First-principles data

With r2SCAN, we obtain for intermetallic HfMo8Ga (space group R-3m, #166) (wavelength: 633, thickness: 10) a least plasma energy over polarisations of 3.07 eV, a reflectance at 633 nm of 62 %, a plasmonic quality −ε1/ε2 at 633 nm of 0.00, a lightness L* of 82, a redness a* of 1 and a yellowness b* of 1. With r²SCAN+rVV10, we obtain for NaZrSe2 (sodium zirconium selenide) (space group R-3m, #166) a least plasma energy over polarisations of 1.25 eV, a share of sunlight that a flat surface absorbs of 64 %, a plasmonic quality −ε1/ε2 at 633 nm of 0.00 and a reflectance at 633 nm of 18 %. Calculations on copper(II) telluride (space group F-43m, #216) with r²SCAN+rVV10 yield a least plasma energy over polarisations of 6.00 eV, a share of sunlight that a flat surface absorbs of 27 %, a plasmonic quality −ε1/ε2 at 633 nm of 4.28, a reflectance at 633 nm of 85 %, a transmittance of daylight through a film 10 nm thick of 85 % and a contrast of the reflectance between polarisations at 633 nm of 0 points. With r2SCAN, we obtain for ordered Sr3Mg0.5Cd0.5 (space group P4/mmm, #123) (wavelength: 633, thickness: 10) a least plasma energy over polarisations of 3.25 eV, a reflectance at 633 nm of 70 %, a plasmonic quality −ε1/ε2 at 633 nm of 1.45, a lightness L* of 83, a redness a* of 3 and a yellowness b* of 14. With r²SCAN+rVV10, we obtain for HfTiCCl2 (space group P3m1, #156) a least plasma energy over polarisations of 0.19 eV, a share of sunlight that a flat surface absorbs of 54 %, a plasmonic quality −ε1/ε2 at 633 nm of 0.00, a reflectance at 633 nm of 34 % and a contrast of the reflectance between polarisations at 633 nm of 5 points. Calculations on Pt3Al5Si (platinum aluminum silicide) (space group Imm2, #44) (wavelength: 633, thickness: 10) with PBEsol yield a least plasma energy over polarisations of 6.47 eV, a ratio of the second-greatest to the greatest of the three principal plasma energies of 0.94 and a mean ε2 of the transitions between bands from 800 to 2500 nm of 26.2. Calculations on K4Cd6As5 (potassium cadmium arsenide) (space group I4/mmm, #139) (wavelength: 1550, thickness: 10) with r2SCAN yield a least plasma energy over polarisations of 0.33 eV, a ratio of the second-greatest to the greatest of the three principal plasma energies of 1, a width of the clear window above the lowest plasmon of 0.00 eV, a reflectance at 1550 nm of 43 %, a plasmonic quality −ε1/ε2 at 1550 nm of 0.00 and a lightness L* of 67. With r2SCAN, we obtain for ZrHCl2 (space group Cmcm, #63) a least plasma energy over polarisations of 0.29 eV, a share of sunlight that a flat surface absorbs of 71 %, a plasmonic quality −ε1/ε2 at 633 nm of 0.00, a reflectance at 633 nm of 34 % and a transmittance of daylight through a film 10 nm thick of 98 %. Calculations on CaTaN2 (calcium tantalum nitride) (space group P63/mmc, #194) with r2SCAN yield a least plasma energy over polarisations of 4.08 eV, a share of sunlight that a flat surface absorbs of 51 %, a transmittance of daylight through a film 200 nm thick of 1 % and a ratio of the second-greatest to the greatest of the three principal plasma energies of 1. Calculations on ZrRuSi (zirconium ruthenium silicide) (space group P-62m, #189) (wavelength: 633, thickness: 10) with r2SCAN yield a least plasma energy over polarisations of 2.13 eV, a ratio of the second-greatest to the greatest of the three principal plasma energies of 0.34, a reflectance at 633 nm of 54 %, a plasmonic quality −ε1/ε2 at 633 nm of 0.00, a lightness L* of 78 and a redness a* of 0.00. Calculations on CaIn2Te (calcium indium telluride) (space group I4/mmm, #139) (wavelength: 633, thickness: 10) with PBEsol yield a least plasma energy over polarisations of 2.80 eV, a ratio of the second-greatest to the greatest of the three principal plasma energies of 1, a reflectance at 633 nm of 62 %, a plasmonic quality −ε1/ε2 at 633 nm of 0.15, a lightness L* of 84 and a redness a* of -3. Calculations on Lu3Br8 (lutetium bromide) (space group P-3m1, #164) (wavelength: 633, thickness: 10) with r²SCAN+rVV10 yield a least plasma energy over polarisations of 0.09 eV, a width of the clear window above the lowest plasmon of 0.34 eV, a reflectance at 633 nm of 7 %, a plasmonic quality −ε1/ε2 at 633 nm of 0.00, a lightness L* of 35 and a redness a* of -2. Calculations on ordered Sr0.25Ca0.75Bi (space group Pm-3m, #221) with r2SCAN yield a least plasma energy over polarisations of 3.31 eV, a share of sunlight that a flat surface absorbs of 55 %, a plasmonic quality −ε1/ε2 at 633 nm of 1.49, a reflectance at 633 nm of 67 % and a share of daylight that a film 10 nm thick passes of 76 %. Calculations on Ca5Ga2N4 (calcium gallium nitride) (space group Cmce, #64) with r2SCAN yield a least plasma energy over polarisations of 0.33 eV, a share of sunlight that a flat surface absorbs of 71 %, a plasmonic quality −ε1/ε2 at 633 nm of 0.00, a reflectance at 633 nm of 22 %, a transmittance of daylight through a film 10 nm thick of 65 % and a contrast of the reflectance between polarisations at 633 nm of 18 points. With r2SCAN, we obtain for LiBi2O5 (lithium bismuth oxide) (space group C2/c, #15) a least plasma energy over polarisations of 1.72 eV, a share of sunlight that a flat surface absorbs of 77 %, a plasmonic quality −ε1/ε2 at 633 nm of 0.00, a reflectance at 633 nm of 9 %, a transmittance of daylight through a film 10 nm thick of 88 % and a contrast of the reflectance between polarisations at 633 nm of 4 points. With PBEsol, we obtain for intermetallic LiYPt2 (space group Fm-3m, #225) (wavelength: 633, thickness: 10) a least plasma energy over polarisations of 4.88 eV, a ratio of the second-greatest to the greatest of the three principal plasma energies of 1, a reflectance at 633 nm of 71 %, a plasmonic quality −ε1/ε2 at 633 nm of 1.10, a lightness L* of 84 and a redness a* of 0.00.